Calculated properties

- Ag4TeSe2S3 in C2/m: BEEF-vdW (remark: doubtful: it includes the strain energy of another functional's geometry) E_mix (ref. Ag4TeSe5 and Ag4TeS5, both I4/m) 7.070 meV/atom